CF₃C(O)₂CHC(CF₃)O(a) → CF₃C(O)₂CC(CF₃)O(a) + H(a) on the Ir(100) facet by rev-vdW-DF2 (remark: this method missed its lab check) => forward barrier E_a,fwd, referenced to the adsorbed reactant 0.61 eV
the reaction MoCp(CO)2(NO)* → Mo(CO)2(NO)* + (Cp)* on Mo(321) precovered with 10.8 NH per nm², 1.67 nm² cell by optB88-vdW//rev-vdW-DF2 (remark: the same calculation in rev-vdW-DF2 missed its lab check on clean surfaces' barriers; the surface itself rearranges; an adsorbed state may be short-lived; it may split as it lands; the barrier may be far too high, as the path may not begin at the reactant's lowest pose; only an estimate, as no saddle converged) => forward barrier E_a,fwd, referenced to the adsorbed reactant 2.33 eV